{"compound": "V_O–2H complex near the HfO2/Si(001) interface", "system": "6.5 Å into the amorphous HfO2 from interface 1, the upper (001) face of Si against HfO2", "method": "DFT-r2SCAN", "remark": "one site in one model; a lower structure may be missing; not checked against measurements", "binding energy (positive if bound) relative to 2 separate atoms of interstitial H 6.9 Å into the amorphous HfO2 (Fermi level at the VBM of Si) [eV]": 0.05, "binding energy (positive if bound) relative to 2 separate atoms of interstitial H 6.9 Å into the amorphous HfO2 (Fermi level at mid-gap of Si) [eV]": 0.81}